amorphous In-Ga mixed oxide with a molar In-to-Ga ratio of 3:1, undefected host, quenched structure no. 6
functional: HSE06 ΔSCF on r2SCAN geometries
remark: such values missed their lab check; a learned potential made the glass
shift in the average binding-energy separation (O 1s minus In 3d) with respect to crystalline In₂O₃: -0.06 eV
change in the mean core-level separation E_b(O 1s) − E_b(Ga 2p) compared with the β-Ga₂O₃ crystal: -0.50 eV

amorphous Ga-Zn mixed oxide with a molar Ga-to-Zn ratio of 1:2, O atom (bonded to 1 Ga and 2 Zn; 3.22 Å from the defect) at an O vacancy (charge +2; the missing O was bonded to 1 Ga and 2 Zn; nearest metals Zn at 2.4 Å, Ga at 2.4 Å, Zn at 3.0 Å, Zn at 3.2 Å and Zn at 3.5 Å)
functional: r2SCAN meta-GGA
remark: not checked against measurements; a learned potential made the glass; without the cell's charged background, about 0.2 eV higher per unit of positive charge; with the core hole its sign may differ
initial-state O 1s core-level binding energy shift relative to the O average in the defect-free film: 0.08 eV
initial-state O 1s core-level binding energy shift relative to the same atom in the defect-free structure: 0.69 eV